hydroxylated monoclinic HfO2(-111), with 2.3 terminal OH and 2.3 bridging OH per nm², reaction [C6H5N]H* + Hf(NMe2)4 → [C6H5N]Hf(NMe2)3* + HNMe2 (Hf(NMe2)4 = tetrakis(dimethylamido)hafnium) at a full inhibitor layer of aniline (bound by aniline + OH* → C6H6N* + H2O; 4.6 per nm²), less one molecule per cell,, 1.31 nm² cell, gas at 10 Pa | transition-state theory on ωB97M-V//r2SCAN+rVV10 (remark: not checked against measurements; from a constrained structure, not a true saddle; with estimated vibrations) | log10 of the rate constant of the reaction from the adsorbed state in s⁻¹ (250 °C): -31.6